Computed values

formula; symmetry; case; method; calculated VBM–CBM gap [eV]
BaRh2GaAs; I4mm; (100) surface, 6.3 Å film; HSE06; 0.0